When a freestanding ZrO2 membrane with (001) faces and 6 cation layers, derived from the monoclinic P21/c polymorph (2×1 cell, bare, doped with 1 Al for Zr and 1 F for O per 54 Å² cell, dopants in the second cation layer) is calculated with PBEsol on r2SCAN+rVV10 geometries (remark: the same calculation in r2SCAN+rVV10 missed its lab check), the segregation energy relative to the film center (negative = favorable) is -0.520 eV per Al.
When an unsupported (101) nanosheet comprising 6 cationic layers of t-HfO2 (P42/nmc) (indexed on a 3.6 × 3.6 × 5.2 Å cell, with 2 H2O taken up on each face, doped with 2 Al for Hf and 1 O vacancy per 45 Å² cell, dopants in the outermost cation layer at the face with the lower vacuum level before doping) is calculated with LDA on r2SCAN+rVV10 geometries (remark: the same calculation in r2SCAN+rVV10 missed its lab check; includes the doped film's leaving its phase), the segregation energy relative to the film center (negative = favorable) is -0.292 eV per Al.